First-principles data

According to B1WC, Be3ZnTe2S2 (space group Cmm2) has an energy relative to the composition-weighted average of Be$_3$ZnTe$_4$ and Be$_3$ZnS$_4$ in their P$\bar{4}$3m forms of 90.75 meV per atom.